Calculated properties

crystal & symmetry & case & functional & remark & result \\
\hline
pyrochlore manganese pyroantimonate & - & neutral antisite Sb on the Mn sublattice (SbMn), cell size N$_{atoms}$ = 44 & LDA & not the ground state & DOS within ~0.4 eV of E$_F$ 0.063 states/eV per atom; DOS spin polarization near E$_F$ 12.22 %; total spin moment m$_s$ of the cell 34.89 μ_B; maximum site-projected spin moment 4.860 μ_B \\
Zr$_3$AlN & Cmcm & - & LDA & - & DOS within ~0.4 eV of E$_F$ 0.636 states/eV per atom \\
Fe$_2$GaSi & P4/mmm & Zn incorporated on the Si sublattice (ZnSi), 1-in-8 replacement & BEEF-vdW & - & DOS within ~0.4 eV of E$_F$ 0.895 states/eV per atom; DOS spin polarization near E$_F$ -25.94 %; maximum site-projected spin moment 0.383 μ_B \\
NbW3S3Se5 & P3m1 & N substituting for S (site 1 of 3), 1 in 9 & HSE06+D3(BJ) & - & DOS within ~0.4 eV of E$_F$ 0.235 states/eV per atom \\
Ba$_2$Zn$_4$In$_3$Sn & P$\bar{4}$m2 & Li incorporated on the Zn sublattice (LiZn) (site 2 of 3), 1-in-16 replacement & WC & - & DOS within ~0.4 eV of E$_F$ 0.430 states/eV per atom \\
Ti$_2$VMo$_2$ & R$\bar{3}$m & Ta incorporated on the Ti sublattice (Ta$_\text{Ti}$), 1-in-14 replacement & optPBE-vdW & - & DOS within ~0.4 eV of E$_F$ 1.235 states/eV per atom \\
SrNi$_2$Si$_2$N & I4/mmm & neutral antisite Si on the Ni sublattice (SiNi), cell size N$_{atoms}$ = 30 & HSE06 & - & DOS within ~0.4 eV of E$_F$ 0.256 states/eV per atom \\
Y$_3$PtAuAgIn$_3$ & P3 & neutral H interstitial (H$_\text{i}$), cell size N$_{atoms}$ = 27 & r2SCAN+SOC & - & DOS within ~0.4 eV of E$_F$ 0.346 states/eV per atom \\
copper aluminate & I4$_1$/amd & Zn incorporated on the Cu sublattice (ZnCu), 1-in-4 replacement & r2SCAN & - & DOS within ~0.4 eV of E$_F$ 0.308 states/eV per atom; DOS spin polarization near E$_F$ -95.55 %; total spin moment m$_s$ of the cell 3 μ_B; maximum site-projected spin moment 0.691 μ_B \\
HfZrRuRh & F$\bar{4}$3m & neutral antisite Hf on the Zr sublattice (HfZr), cell size N$_{atoms}$ = 32 & PBEsol & - & DOS within ~0.4 eV of E$_F$ 0.753 states/eV per atom \\
Y$_5$Co$_2$Pt & Fmmm & - & LDA & - & DOS within ~0.4 eV of E$_F$ 0.954 states/eV per atom \\
BaAuSbSe$_3$ & P2$_1$/m & - & r2SCAN & - & DOS within ~0.4 eV of E$_F$ 0.100 states/eV per atom \\